{"compound": "cesium manganese telluride Cs2MnTe2", "space_group": "No. 72", "system": "temperature: 300, mass of: Cs, mass: 300.0", "method": "Boltzmann equation in r²SCAN+rVV10, with Cs's mass set to 300", "remark": "without scattering by spins", "orientation-averaged phonon thermal conductivity at 300 K from the Boltzmann transport equation using r²SCAN and a modified mass for one element [W/(m·K)]": 0.56, "phonon thermal conductivity κph in the highest-κ direction at 300 K, from the Boltzmann equation with r2SCAN and a modified mass for one element [W/(m·K)]": 0.96, "r2SCAN BTE phonon thermal conductivity κph in the direction of poorest heat conduction at 300 K, with one element assigned a different mass [W/(m·K)]": 0.28, "lattice thermal conductivity anisotropy κ_max/κ_min at 300 K with one element's mass changed (BTE, r2SCAN)": 3.38, "direction-averaged κL at 300 K without isotope scattering (r2SCAN phonon BTE, modified atomic mass for one element) [W/(m·K)]": 0.57, "r2SCAN phonon thermal conductivity in the a direction at 300 K from Boltzmann transport theory with one element's mass artificially altered [W/(m·K)]": 0.46}